Relaxed structures from a DFT study of an ordered monolayer of the sulfonic acid C8H18O3S (R-SO3H → RSO3* + H*, R = octyl, H* on a surface anion) on bare rutile GeO2(110)

They can include metastable forms, forms that only their symmetry keeps from distorting, and reference structures, such as a clean host or a free molecule. Many lattices were held, and may come from another functional. Learned potentials proposed many of the starting structures, and made any amorphous part.

A slab (24 C, 32 Ge, 54 H, 73 O and 3 S atoms), relaxed in rev-vdW-DF2 with the first 48 atoms held:
186
Lattice="4.6508 3.3609 0 -7.286 10.0826 0 0 0 42" pbc="T T F"
O 0.502 4.201 1
O 2.828 5.882 1
O -3.141 9.242 1
O -0.815 10.923 1
Ge -0.66 3.361 2.066
Ge 1.665 5.041 2.066
Ge -4.303 8.402 2.066
Ge -1.978 10.083 2.066
O 0.484 1.776 2.162
O 2.809 3.457 2.162
O -1.805 4.944 2.163
O 0.52 6.625 2.163
O -3.159 6.818 2.162
O -0.833 8.498 2.162
O -5.448 9.986 2.163
O -3.123 11.666 2.163
Ge 2.324 1.68 2.459
Ge 4.649 3.361 2.459
Ge -1.319 6.722 2.459
Ge 1.006 8.402 2.459
O 0.502 4.2 3.44
O 2.827 5.881 3.44
O -3.141 9.242 3.44
O -0.816 10.922 3.44
O 2.323 1.68 4.256
O 4.649 3.361 4.256
O -1.32 6.722 4.256
O 1.006 8.402 4.256
Ge 0.502 4.2 5.282
Ge 2.827 5.881 5.282
Ge -3.141 9.242 5.282
Ge -0.816 10.922 5.282
O 0.053 2.372 5.391
O 2.378 4.053 5.391
O -1.375 4.349 5.39
O 0.95 6.029 5.39
O -3.59 7.413 5.391
O -1.264 9.094 5.391
O -5.018 9.39 5.39
O -2.693 11.07 5.39
Ge 1.161 0.84 5.512
Ge 3.486 2.52 5.512
Ge -2.482 5.881 5.512
Ge -0.157 7.562 5.512
O 2.323 1.68 6.677
O 4.649 3.36 6.677
O -1.32 6.721 6.677
O 1.006 8.402 6.677
O 0.508 4.2 7.293
O 2.826 5.88 7.295
O -3.147 9.256 7.305
O -0.822 10.926 7.307
Ge -0.662 3.366 8.504
Ge 1.663 5.046 8.519
Ge -4.305 8.401 8.515
Ge -1.978 10.083 8.529
Ge -0.002 0.005 8.629
Ge 2.321 1.681 8.632
O 0.457 1.819 8.571
O 2.78 3.497 8.583
O -1.774 4.908 8.564
Ge -3.647 5.049 8.612
O 0.545 6.586 8.579
Ge -1.323 6.722 8.646
O -3.186 6.87 8.551
O -0.873 8.54 8.57
O -5.421 9.947 8.582
O -3.095 11.629 8.595
O -1.806 2.524 9.761
O 0.495 4.192 9.756
O -5.453 7.563 9.789
O -3.158 9.241 9.777
O 0.002 0.018 10.526
O -3.652 5.089 10.468
O -1.343 6.727 10.549
O -4.971 11.753 10.545
O 0.964 6.032 11.616
Ge -1.826 2.527 11.679
O 2.368 4.058 11.663
Ge 0.501 4.223 11.669
Ge -0.115 7.588 11.736
O -1.302 9.102 11.719
Ge -3.165 9.274 11.674
Ge -0.819 10.916 11.717
O -2.694 11.087 11.682
Ge 1.141 0.853 11.778
O 0.042 2.407 11.789
Ge 3.485 2.538 11.763
O -1.356 4.338 11.758
Ge -2.515 5.867 11.802
O -3.602 7.464 11.839
O -5.024 9.381 11.823
O 1.001 8.393 12.931
O 2.293 1.727 12.979
O 4.634 3.374 12.962
O -1.256 6.673 12.984
O 0.586 4.421 13.675
O 2.73 5.726 13.671
O -3.104 9.504 13.748
O -0.968 10.783 13.748
H -1.475 7.282 13.759
H -4.956 11.58 14.013
H 0.041 0.076 14.116
S 1.649 5.086 14.528
S -1.812 9.758 14.486
H 0.646 7.193 14.608
O -1.139 8.493 14.77
O 0.076 0.08 15.359
C 0.906 6.458 15.377
O -4.991 11.211 15.399
O 2.172 4.176 15.507
H -1.873 4.063 15.831
H -0.005 6.061 15.857
H -2.848 11.307 15.885
C -2.119 10.504 16.055
S -6.124 10.725 16.223
H 0.238 2.8 16.268
H -1.153 10.97 16.31
C 1.891 7.058 16.381
H -3.719 5.646 16.512
H -3.462 8.948 16.715
C 0.464 2.063 17.053
H 2.238 6.274 17.076
C -2.591 9.499 17.105
C -3.376 4.843 17.19
H -1.793 8.767 17.315
O -5.737 9.785 17.253
H -0.479 1.702 17.497
H 2.402 2.822 17.599
H -1.542 5.886 17.688
H 0.373 7.833 17.716
C 1.443 2.596 18.098
H 0.74 4.651 18.084
H -3.641 11.098 18.066
C -2.385 5.395 18.216
C -3.005 10.255 18.373
H -1.063 11.208 18.628
H -3.466 7.217 18.682
H 1.636 1.803 18.841
C 0.949 3.85 18.819
H -1.939 4.55 18.774
H -3.663 9.603 18.973
C -3 6.37 19.217
H -0.01 3.635 19.327
H 2.922 4.576 19.34
C -1.874 10.793 19.25
H -2.759 12.726 19.517
H -1.202 7.475 19.722
H -3.824 5.858 19.751
H -1.432 9.977 19.85
C 1.967 4.341 19.851
H 1.259 6.391 19.968
C -1.991 6.893 20.241
C -2.399 11.903 20.163
H 2.199 3.514 20.549
H -5.127 9.413 20.6
C 1.507 5.557 20.654
H -1.472 6.035 20.708
H -3.286 11.534 20.716
H -3.133 8.614 20.868
H 0.439 1.011 21.24
H -1.181 2.96 21.161
H 0.564 5.307 21.176
C -6.032 9.099 21.153
C -2.624 7.754 21.334
C 2.538 6.024 21.682
H -3.42 7.172 21.836
H -2.912 4.66 21.917
H -5.708 8.303 21.851
H -0.818 8.84 21.902
C -6.561 10.293 21.948
H 2.816 5.171 22.33
C -1.625 8.255 22.375
H 4.445 3.28 22.469
H -4.623 11.157 22.463
C -2.593 3.818 22.559
H -1.155 7.417 22.912
H -0.623 4.639 23.02
C -5.555 10.84 22.961
H 1.156 6.862 23.113
H -2.114 8.903 23.121
H 1.329 1.628 23.504
C -1.528 4.292 23.548
H -5.287 10.074 23.707
H -1.223 3.475 24.221
H -1.891 5.124 24.172

A slab (24 C, 32 Ge, 54 H, 73 O and 3 S atoms), relaxed in rev-vdW-DF2 with the first 48 atoms held:
186
Lattice="9.3017 6.7217 0 -3.643 5.0413 0 0 0 42" pbc="T T F"
O 0.502 4.201 1
O 2.828 5.882 1
O 5.153 7.562 1
O 7.479 9.242 1
Ge -0.661 3.361 2.066
Ge 1.665 5.041 2.066
Ge 3.99 6.722 2.066
Ge 6.316 8.402 2.066
O 0.484 1.776 2.162
O 2.809 3.457 2.162
O -1.805 4.944 2.163
O 5.135 5.137 2.162
O 0.52 6.625 2.163
O 7.46 6.818 2.162
O 2.846 8.305 2.163
O 5.171 9.986 2.163
Ge 2.324 1.68 2.459
Ge 4.649 3.361 2.459
Ge 6.975 5.041 2.459
Ge 9.3 6.722 2.459
O 0.502 4.2 3.44
O 2.827 5.881 3.44
O 5.153 7.561 3.44
O 7.478 9.242 3.44
O 2.323 1.68 4.256
O 4.649 3.361 4.256
O 6.974 5.041 4.256
O 9.299 6.722 4.256
Ge 0.501 4.2 5.282
Ge 2.827 5.881 5.282
Ge 5.152 7.561 5.282
Ge 7.478 9.242 5.282
O 0.053 2.372 5.391
O 2.378 4.053 5.391
O -1.375 4.349 5.39
O 4.704 5.733 5.391
O 0.95 6.029 5.39
O 7.029 7.413 5.391
O 3.276 7.71 5.39
O 5.601 9.39 5.39
Ge 1.161 0.84 5.512
Ge 3.486 2.52 5.512
Ge 5.811 4.201 5.512
Ge 8.137 5.881 5.512
O 2.323 1.68 6.677
O 4.649 3.36 6.677
O 6.974 5.041 6.677
O 9.3 6.721 6.677
O 0.491 4.199 7.292
O 2.829 5.889 7.292
O 5.152 7.568 7.302
O 7.473 9.245 7.307
Ge -0.667 3.36 8.517
Ge 1.663 5.044 8.494
Ge 3.993 6.727 8.523
Ge 6.312 8.401 8.521
Ge 2.324 1.687 8.637
O 0.451 1.816 8.585
Ge 4.645 3.364 8.623
O 2.77 3.499 8.553
O -1.783 4.907 8.597
Ge 6.97 5.042 8.64
O 5.108 5.186 8.566
O 0.542 6.581 8.563
Ge 9.294 6.723 8.618
O 7.43 6.858 8.575
O 2.879 8.27 8.577
O 5.198 9.95 8.59
O 0.504 4.196 9.751
O 2.817 5.875 9.751
O 5.17 7.574 9.777
O 7.472 9.227 9.782
O 2.326 1.71 10.547
O 4.627 3.37 10.48
O 9.27 6.73 10.529
O 6.964 5.054 10.551
Ge 0.485 4.235 11.644
O -1.396 4.347 11.64
O 4.693 5.745 11.643
O 3.282 7.725 11.641
Ge 1.157 0.843 11.73
O 0.046 2.39 11.727
Ge -1.827 2.528 11.698
Ge 2.815 5.9 11.663
O 0.94 6.033 11.698
Ge 5.138 7.552 11.707
Ge 3.516 2.571 11.805
O 2.34 4.08 11.765
Ge 5.757 4.175 11.791
Ge 8.121 5.88 11.755
O 7.011 7.445 11.838
O 5.615 9.371 11.836
O 4.637 3.38 12.972
O 6.971 5.055 12.978
O -1.314 6.66 13
O 9.287 6.716 12.958
O 0.343 4.301 13.608
O 2.851 6.015 13.587
O 4.975 7.35 13.719
H 1.838 2.014 13.79
O -1.608 2.746 13.804
H 3.593 10.2 13.967
H 5.408 11.56 13.973
S -0.358 3.265 14.47
S 3.816 6.753 14.502
O 0.584 2.216 14.847
H 5.055 4.81 14.832
O 4.601 10.865 15.009
H 2.643 4.296 15.244
O 3.133 7.736 15.301
C 4.449 5.432 15.511
H -1.751 4.757 15.603
C -0.841 4.213 15.902
H -0.012 4.936 16.014
C 3.292 4.6 16.08
H 0.909 7.885 16.168
H 5.1 5.91 16.261
S 8.194 6.149 16.506
C 3.8 3.346 16.802
H 2.682 5.217 16.766
H 5.468 9.056 16.801
O 0.085 0.17 16.882
H -1.599 2.447 16.922
H 2.951 2.645 16.9
O 6.926 6.777 16.865
H 3.705 9.057 17.02
C -1.068 3.384 17.166
C 4.631 9.585 17.288
H 0.857 2.425 17.376
H -1.763 3.985 17.777
C 0.189 3.064 17.972
C 4.371 3.603 18.198
H 0.735 4.003 18.2
H 5.193 4.344 18.155
H 2.11 6.983 18.299
H 3.582 4.055 18.83
H 0.447 6.576 18.752
H 6.061 7.9 18.823
C 4.832 9.674 18.799
C 1.227 7.356 18.856
H -0.824 1.487 19.032
H 5.646 10.386 19.025
H 4.364 7.588 19.178
C -0.161 2.339 19.271
H -2.018 6.176 19.345
H 3.919 10.072 19.278
C 5.19 8.299 19.372
H -0.74 3.015 19.931
C 1.064 1.815 20.018
H 1.749 2.655 20.251
C 1.579 7.504 20.336
H 2.999 5.879 20.426
H 2.341 8.297 20.463
H 1.335 5.406 20.787
H 6.892 6.685 20.813
H 0.684 7.852 20.888
C 5.505 8.332 20.865
C 2.085 6.202 20.959
H 0.011 0.247 21.072
H 6.281 9.101 21.055
H 5.234 6.208 21.195
C 0.713 1.071 21.307
H -1.182 4.844 21.359
C 5.998 6.986 21.392
H 4.61 8.652 21.433
H 0.165 1.752 21.988
C -1.713 5.542 22.035
H -1 6.362 22.245
C 2.376 6.322 22.454
H 3.12 7.11 22.652
H 4.099 10.394 22.769
H 2.767 5.379 22.87
C 6.346 6.989 22.88
H 1.463 6.582 23.015
H -2.763 3.987 23.149
H 7.115 7.762 23.075
H 6.091 4.862 23.163
C -2.074 4.827 23.336
C 6.857 5.634 23.369
H 5.458 7.285 23.471
H -1.184 4.421 23.843
H -2.574 5.517 24.036
C 7.221 5.619 24.852
H 7.993 6.372 25.076
H 3.969 9.679 25.163
H 6.343 5.844 25.479

A slab (24 C, 32 Ge, 54 H, 73 O and 3 S atoms), relaxed in rev-vdW-DF2 with the first 48 atoms held:
186
Lattice="9.3017 6.7217 0 -3.643 5.0413 0 0 0 42" pbc="T T F"
O 0.502 4.201 1
O 2.828 5.882 1
O 5.153 7.562 1
O 7.479 9.242 1
Ge -0.661 3.361 2.066
Ge 1.665 5.041 2.066
Ge 3.99 6.722 2.066
Ge 6.316 8.402 2.066
O 0.484 1.776 2.162
O 2.809 3.457 2.162
O -1.805 4.944 2.163
O 5.135 5.137 2.162
O 0.52 6.625 2.163
O 7.46 6.818 2.162
O 2.846 8.305 2.163
O 5.171 9.986 2.163
Ge 2.324 1.68 2.459
Ge 4.649 3.361 2.459
Ge 6.975 5.041 2.459
Ge 9.3 6.722 2.459
O 0.502 4.2 3.44
O 2.827 5.881 3.44
O 5.153 7.561 3.44
O 7.478 9.242 3.44
O 2.323 1.68 4.256
O 4.649 3.361 4.256
O 6.974 5.041 4.256
O 9.299 6.722 4.256
Ge 0.501 4.2 5.282
Ge 2.827 5.881 5.282
Ge 5.152 7.561 5.282
Ge 7.478 9.242 5.282
O 0.053 2.372 5.391
O 2.378 4.053 5.391
O -1.375 4.349 5.39
O 4.704 5.733 5.391
O 0.95 6.029 5.39
O 7.029 7.413 5.391
O 3.276 7.71 5.39
O 5.601 9.39 5.39
Ge 1.161 0.84 5.512
Ge 3.486 2.52 5.512
Ge 5.811 4.201 5.512
Ge 8.137 5.881 5.512
O 2.323 1.68 6.677
O 4.649 3.36 6.677
O 6.974 5.041 6.677
O 9.3 6.721 6.677
O 0.49 4.2 7.289
O 2.829 5.89 7.29
O 5.15 7.569 7.301
O 7.472 9.246 7.306
Ge -0.667 3.36 8.509
Ge 1.663 5.045 8.491
Ge 3.993 6.729 8.523
Ge 6.308 8.399 8.517
Ge 2.322 1.686 8.639
O 0.448 1.815 8.584
Ge 4.645 3.366 8.625
O 2.769 3.499 8.552
O -1.785 4.905 8.599
Ge 6.971 5.044 8.648
O 5.109 5.189 8.563
O 0.541 6.582 8.565
Ge 9.291 6.722 8.623
O 7.429 6.86 8.567
O 2.88 8.271 8.576
O 5.199 9.95 8.587
O 0.499 4.193 9.745
O 2.82 5.875 9.745
O 5.175 7.577 9.783
O 7.47 9.224 9.779
O 2.317 1.708 10.545
O 4.63 3.382 10.479
O 6.971 5.065 10.549
O 9.257 6.727 10.537
Ge 0.486 4.237 11.635
Ge 2.808 5.906 11.65
O 3.28 7.729 11.633
Ge 1.149 0.839 11.732
O 0.038 2.392 11.732
Ge -1.825 2.525 11.669
O 2.341 4.084 11.739
O -1.397 4.341 11.656
O 4.688 5.755 11.658
O 0.934 6.038 11.665
Ge 5.129 7.557 11.719
Ge 3.516 2.576 11.797
Ge 5.762 4.189 11.8
Ge 8.117 5.878 11.793
O 7.005 7.45 11.881
O 5.624 9.373 11.865
O -0.011 0.022 12.971
O 4.63 3.384 12.968
O -1.312 6.664 12.994
O 3.341 10.054 12.978
O 0.404 4.32 13.587
O 2.793 6.018 13.569
H 1.851 2.027 13.788
O 4.912 7.329 13.778
O -1.538 2.792 13.904
H 6.979 5.255 14.047
H 5.681 11.585 14.044
S -0.277 3.318 14.502
S 3.718 6.758 14.52
O 0.68 2.285 14.9
H 4.858 4.759 14.963
H 2.385 4.429 15.217
O 6.973 5.661 15.316
O 3.016 7.746 15.296
O 5.704 11.269 15.38
H -1.408 5.041 15.565
C 4.238 5.42 15.583
C -0.633 4.345 15.916
C 3.015 4.656 16.089
H 0.309 4.896 16.071
S 8.127 5.961 16.202
H 0.61 7.921 16.248
H 4.855 5.867 16.374
H 5.228 8.788 16.357
H 2.548 2.642 16.648
H -1.767 2.761 16.815
C 3.396 3.336 16.777
H 2.424 5.292 16.775
C -1.093 3.564 17.143
C 4.922 9.531 17.11
O 7.804 6.999 17.159
H 0.514 2.162 17.466
H 3.06 8.517 17.571
H -1.698 4.272 17.741
H 5.816 9.85 17.661
C -0.023 2.938 18.037
C 3.911 8.972 18.102
C 3.687 3.444 18.274
H 0.719 3.698 18.346
H 5.13 7.184 18.309
H 4.616 4.015 18.461
H 1.021 6.568 18.539
H -0.745 6.509 18.591
H 3.523 9.785 18.744
H 2.872 4.016 18.76
C 0.129 7.103 18.923
H 7.663 8.565 18.936
C 4.646 7.935 18.965
H 0.505 0.509 19.136
C -0.687 2.294 19.262
H 3.028 6.6 19.515
H 5.48 8.447 19.483
C 0.135 1.191 19.927
H -0.941 3.072 20.006
C 3.791 7.229 20.01
H 1.027 1.618 20.421
H 5.164 5.594 20.386
H 7.72 6.712 20.418
C 0.152 7.118 20.449
H -0.719 5.157 20.628
H 3.236 7.985 20.599
H 1.043 5.167 20.717
H 6.135 10.33 20.712
H 2.914 2.64 20.816
H 1.036 7.673 20.812
C 8.623 7.097 20.931
C 0.139 5.713 21.049
C 4.628 6.374 20.964
H 5.412 7.008 21.419
C 5.748 10.962 21.534
H 3.043 5.056 21.62
H 8.256 7.757 21.743
H 4.016 9.704 21.949
H -2.665 4.616 22.075
C 3.806 5.719 22.071
H 5.195 4.129 22.534
C 4.897 10.109 22.474
C 0.053 5.703 22.573
H 3.245 6.504 22.614
H -0.877 6.187 22.917
H 5.466 9.258 22.882
H 0.066 4.677 22.976
H 0.896 6.251 23.025
C 4.634 4.916 23.073
H 4.528 10.705 23.325
H 5.396 5.575 23.528
H 3.015 3.613 23.731
C 3.776 4.281 24.166
H 3.246 5.052 24.748
H 4.381 3.687 24.868

A slab (16 C, 24 Ge, 36 H, 54 O and 2 S atoms), relaxed in rev-vdW-DF2 with the first 36 atoms held:
132
Lattice="-8.2938 1.6804 0 1.3176 -6.7217 0 0 0 42" pbc="T T F"
O -0.506 -4.201 1
O -6.474 -0.84 1
O -4.149 0.84 1
Ge -1.668 -5.041 2.066
Ge 0.657 -3.361 2.066
Ge -5.311 0 2.066
O -5.138 -5.138 2.163
O -2.813 -3.458 2.163
O -6.492 -3.265 2.162
O -0.488 -1.777 2.163
O -4.167 -1.585 2.162
O -1.841 0.096 2.162
Ge -4.652 -3.361 2.459
Ge -2.327 -1.681 2.459
Ge -0.002 0 2.459
O -0.506 -4.202 3.44
O -6.474 -0.841 3.44
O -4.149 0.84 3.44
O -4.653 -3.361 4.256
O -2.328 -1.681 4.256
O -0.002 0 4.256
Ge -0.506 -4.202 5.282
Ge -6.475 -0.841 5.282
Ge -4.149 0.84 5.282
O -0.955 -6.03 5.391
O -2.383 -4.053 5.39
O -6.923 -2.669 5.391
O -0.058 -2.373 5.39
O -4.598 -0.989 5.391
O -6.026 0.988 5.39
Ge -5.816 -4.201 5.512
Ge -3.49 -2.521 5.512
Ge -1.165 -0.841 5.512
O -4.653 -3.361 6.677
O -2.328 -1.681 6.677
O -0.002 -0.001 6.677
O -2.84 -5.873 7.307
O -0.517 -4.198 7.298
O -6.475 -0.826 7.296
Ge -1.681 -5.044 8.531
Ge 0.651 -3.354 8.492
Ge -5.304 0.008 8.532
Ge 1.306 -6.717 8.628
O -5.115 -5.171 8.609
O -2.789 -3.495 8.582
Ge -4.653 -3.353 8.632
O -6.525 -3.22 8.58
O -0.461 -1.813 8.577
Ge -2.335 -1.672 8.623
O -4.205 -1.541 8.552
O -1.873 0.145 8.552
O -0.507 -4.205 9.76
O -6.471 -0.85 9.752
O -4.138 0.833 9.803
O 1.263 -6.702 10.537
O -4.645 -3.325 10.542
O -2.369 -1.63 10.489
Ge -0.537 -4.148 11.647
O -0.067 -2.346 11.615
Ge -6.501 -0.81 11.637
Ge -5.825 -4.198 11.695
O -6.947 -2.651 11.736
O -6.043 0.997 11.701
O -0.959 -5.957 11.832
Ge -2.839 -5.87 11.796
O -2.392 -4.042 11.752
Ge -3.467 -2.461 11.806
O -4.653 -0.964 11.77
Ge -1.239 -0.841 11.803
O -4.652 -3.409 12.985
O -2.349 -1.655 12.978
O -8.259 1.637 12.989
O -0.426 -3.881 13.73
O -6.657 -0.824 13.663
O -4.336 0.862 13.682
H 1.06 -6.206 13.759
H -5.138 -2.991 13.75
S -7.433 -1.864 14.421
O -6.617 -3.063 14.682
H -2.513 -3.634 15.133
S -3.916 0.744 15.151
O -1.162 -6.132 15.314
H -4.155 -4.268 15.421
H -7.394 0.876 15.522
H -0.841 -1.183 15.642
C -3.1 -4.356 15.726
O -4.747 -0.245 15.814
C 0.514 -2.854 16.02
C 0.148 -1.38 16.088
H -0.253 -3.53 16.436
H -6.825 -1.356 16.541
H -2.686 -1.994 16.969
H -4.356 -2.478 17.136
C -2.962 -4.127 17.227
H -6.288 -3.922 17.233
H 0.269 -5.914 17.351
C -3.345 -2.677 17.538
H -1.93 -4.339 17.563
C 0.179 -0.956 17.563
H -3.616 -4.83 17.773
C -7.046 -4.508 17.788
H -7.128 0.452 17.988
H -0.57 -1.541 18.131
H -2.917 -0.2 18.641
H -4.627 -0.599 18.736
C -3.314 -2.29 19.016
H -6.54 -2.033 18.997
H 0.023 -4.066 19.109
C -3.647 -0.81 19.209
C -7.005 -4.133 19.269
H -2.317 -2.508 19.447
C -7.283 -2.654 19.535
H -4.033 -2.912 19.584
H -6.015 -4.4 19.691
H 0.551 -6.426 19.823
H -1.954 -4.988 20.246
H -3.669 -5.396 20.275
C -3.679 -0.346 20.664
C -2.709 -5.584 20.793
H -6.891 -0.155 20.752
H -0.316 -2.257 20.918
C -7.264 -2.29 21.02
H -2.698 -0.538 21.142
H -4.416 -0.948 21.23
C -7.596 -0.821 21.278
H -6.268 -2.53 21.438
H 0.311 -4.615 21.56
C -2.807 -5.095 22.236
H -3.047 -4.02 22.283
H -7.554 -0.574 22.35
H -3.592 -5.639 22.786
H -1.857 -5.25 22.775

A slab (16 C, 24 Ge, 36 H, 54 O and 2 S atoms), relaxed in rev-vdW-DF2 with the first 36 atoms held:
132
Lattice="6.9763 5.0413 0 -3.643 5.0413 0 0 0 42" pbc="T T F"
O 0.502 4.201 1
O 2.828 5.882 1
O 5.153 7.562 1
Ge -0.66 3.361 2.066
Ge 1.665 5.041 2.066
Ge 3.99 6.722 2.066
O 0.484 1.776 2.162
O 2.809 3.457 2.162
O -1.805 4.944 2.163
O 5.135 5.137 2.162
O 0.52 6.625 2.163
O 2.846 8.305 2.163
Ge 2.324 1.68 2.459
Ge 4.649 3.361 2.459
Ge 6.975 5.041 2.459
O 0.502 4.2 3.44
O 2.827 5.881 3.44
O 5.153 7.561 3.44
O 2.323 1.68 4.256
O 4.649 3.361 4.256
O 6.974 5.041 4.256
Ge 0.502 4.2 5.282
Ge 2.827 5.881 5.282
Ge 5.152 7.561 5.282
O 0.053 2.372 5.391
O 2.378 4.053 5.391
O -1.375 4.349 5.39
O 4.704 5.733 5.391
O 0.95 6.029 5.39
O 3.276 7.71 5.39
Ge 1.161 0.84 5.512
Ge 3.486 2.52 5.512
Ge 5.811 4.201 5.512
O 2.323 1.68 6.677
O 4.649 3.36 6.677
O 6.974 5.041 6.677
O 0.494 4.221 7.297
O 2.813 5.898 7.306
O 5.135 7.574 7.3
O 0.45 1.832 8.543
Ge -0.671 3.368 8.503
Ge 1.665 5.055 8.518
O 5.088 5.183 8.537
Ge 3.977 6.724 8.532
Ge 2.311 1.695 8.629
Ge 4.642 3.374 8.638
O 2.777 3.507 8.564
O -1.78 4.917 8.593
Ge 6.96 5.054 8.614
O 0.539 6.597 8.614
O 2.863 8.269 8.591
O 0.52 4.195 9.752
O 2.826 5.867 9.797
O 5.158 7.542 9.765
O 2.27 1.755 10.543
O 4.621 3.436 10.55
O 6.906 5.107 10.47
Ge 0.455 4.239 11.635
O -1.405 4.385 11.557
Ge 1.09 0.847 11.749
O 0.035 2.43 11.734
Ge -1.851 2.562 11.678
Ge 3.465 2.579 11.738
O 0.915 6.058 11.698
O 3.261 7.734 11.698
Ge 5.839 4.269 11.808
O 4.655 5.79 11.837
Ge 2.792 5.93 11.751
O 2.32 4.096 11.855
O 0.015 0.035 12.955
O 2.33 1.704 13.026
O 1.03 8.391 12.993
O 0.134 4.343 13.636
H -0.822 6.062 13.556
O -1.788 2.741 13.652
O 2.57 6.074 13.712
H 4.475 3.94 13.823
S -0.807 3.514 14.513
O 4.454 5.019 14.897
H -0.206 1.307 14.979
H 1.192 2.432 15.024
S 3.06 5.496 15.03
C 0.163 2.27 15.369
O -1.479 4.382 15.444
O 2.159 4.499 15.569
H 3.462 7.758 15.553
H 0.96 7.44 15.878
C 3.052 6.912 16.125
C 1.663 7.198 16.695
C 0.072 2.372 16.891
H 3.762 6.642 16.926
H -2.966 5.352 17.044
H 2.005 1.449 17.172
H -0.973 2.241 17.223
H 0.396 3.373 17.223
H 5.664 4.238 17.156
H 1.28 6.29 17.191
C 0.959 1.279 17.489
H 3.238 3.743 17.635
C 1.715 8.361 17.69
C 4.021 3.56 18.393
H 2.499 8.162 18.448
H 4.412 5.64 18.843
H -2.179 4.109 18.917
H 0.077 7.682 18.932
C 0.9 1.149 19.008
H -0.828 5.201 19.216
H -0.148 0.993 19.328
H 1.952 5.184 19.274
C 4.067 4.731 19.376
H 1.234 2.086 19.492
C -1.887 5.015 19.486
C 2.727 5.026 20.051
H 4.833 4.534 20.152
H 3.099 7.125 20.396
H 2.403 4.136 20.626
H -1.425 2.641 20.8
H 0.643 6.706 20.922
C -1.99 4.716 20.98
C 2.776 6.241 20.979
H -0.077 3.727 21.136
H -3.048 4.518 21.242
C -1.131 3.522 21.4
H -1.694 5.61 21.563
H 3.559 6.082 21.743
C 1.443 6.539 21.664
H 1.129 5.699 22.305
H 1.504 7.439 22.297
C -1.237 3.191 22.886
H -0.616 2.321 23.154
H 4.699 8.002 23.168
H -0.909 4.041 23.507

A slab (16 C, 24 Ge, 36 H, 54 O and 2 S atoms), relaxed in rev-vdW-DF2 with the first 36 atoms held:
132
Lattice="-8.2938 1.6804 0 1.3176 -6.7217 0 0 0 42" pbc="T T F"
O -0.506 -4.201 1
O -6.474 -0.84 1
O -4.149 0.84 1
Ge -1.668 -5.041 2.066
Ge 0.657 -3.361 2.066
Ge -5.311 0 2.066
O -5.138 -5.138 2.163
O -2.813 -3.458 2.163
O -6.492 -3.265 2.162
O -0.488 -1.777 2.163
O -4.167 -1.585 2.162
O -1.841 0.096 2.162
Ge -4.652 -3.361 2.459
Ge -2.327 -1.681 2.459
Ge -0.002 0 2.459
O -0.506 -4.202 3.44
O -6.474 -0.841 3.44
O -4.149 0.84 3.44
O -4.653 -3.361 4.256
O -2.328 -1.681 4.256
O -0.002 0 4.256
Ge -0.506 -4.202 5.282
Ge -6.475 -0.841 5.282
Ge -4.149 0.84 5.282
O -0.955 -6.03 5.391
O -2.383 -4.053 5.39
O -6.923 -2.669 5.391
O -0.058 -2.373 5.39
O -4.598 -0.989 5.391
O -6.026 0.988 5.39
Ge -5.816 -4.201 5.512
Ge -3.49 -2.521 5.512
Ge -1.165 -0.841 5.512
O -4.653 -3.361 6.677
O -2.328 -1.681 6.677
O -0.002 -0.001 6.677
O -2.843 -5.877 7.306
O -0.518 -4.194 7.291
O -6.472 -0.821 7.302
Ge -1.69 -5.044 8.509
O -6.532 -3.221 8.549
Ge -7.632 -1.672 8.485
Ge 1.315 -6.714 8.633
O -5.116 -5.177 8.587
O -2.785 -3.488 8.582
Ge -4.659 -3.353 8.627
O -0.463 -1.812 8.604
Ge -2.339 -1.671 8.631
O -4.199 -1.534 8.552
Ge -5.306 0.01 8.554
O -1.871 0.141 8.578
O -0.505 -4.213 9.73
O -2.82 -5.871 9.804
O -6.466 -0.864 9.773
O -4.684 -3.333 10.491
O -2.388 -1.641 10.537
O 1.306 -6.666 10.551
Ge -0.531 -4.155 11.57
O -0.075 -2.339 11.602
O -2.362 -4.033 11.744
Ge -6.483 -0.833 11.691
Ge -1.191 -0.811 11.708
O -6.044 0.981 11.722
O -0.956 -5.973 11.837
Ge -2.851 -5.854 11.813
Ge -5.785 -4.168 11.82
O -6.996 -2.656 11.764
Ge -3.567 -2.526 11.8
O -4.61 -0.948 11.764
O -4.669 -3.35 12.974
O -2.323 -1.679 12.996
O -0.019 -0.053 13.032
H -1.789 -2.324 13.545
O -6.552 -0.866 13.614
H 0.823 -6.257 13.741
O -2.956 -5.753 13.713
O -0.522 -3.542 13.859
S -7.486 -1.627 14.543
O -2.149 0.339 14.854
S -3.592 0.473 15.009
O -6.917 -2.843 15.068
H -7.631 0.569 15.232
H -2.183 -3.987 15.509
O -4.288 -0.678 15.548
H -4.656 -4.486 15.763
C -7.672 -0.37 15.804
C -2.544 -4.848 16.088
H -1.521 -2.022 16.093
H -6.723 -0.47 16.358
C -3.958 -4.62 16.608
C -0.603 -2.069 16.703
H -1.837 -5.028 16.916
H -3.715 -2.496 16.852
H -0.397 0.059 16.936
H -4.283 -5.498 17.192
H -0.642 -2.987 17.314
C -3.964 -3.362 17.486
H -6.103 -3.044 17.459
C -0.546 -0.82 17.591
H -2.684 -0.595 17.767
H -3.16 -3.447 18.244
C -5.285 -3.077 18.201
H -7.952 0.805 18.248
H -5.061 -0.933 18.262
C -1.8 -0.588 18.429
H -0.218 -5.17 18.472
H -5.523 -3.906 18.896
C -5.237 -1.759 18.978
H -7.376 -1.447 19.148
H -1.948 -1.424 19.14
C -0.422 -5.988 19.193
H -2.561 -5.681 19.293
H -4.358 -1.766 19.65
C -6.486 -1.462 19.806
H -6.215 0.68 19.849
H 0.445 -5.994 19.879
H -1.409 -3.528 19.944
C -1.691 -5.665 19.978
H -6.657 -2.288 20.524
C -6.394 -0.141 20.57
C -1.631 -4.314 20.69
H -3.196 0.255 20.719
H -3.78 -3.925 20.763
H -0.244 -1.459 20.796
H -5.502 -0.164 21.22
H -0.776 -4.311 21.389
C -2.911 -3.953 21.443
C -7.626 0.182 21.414
H -2.829 -2.964 21.923
H -7.52 1.156 21.92
H -3.132 -4.691 22.232
H -7.787 -0.582 22.192
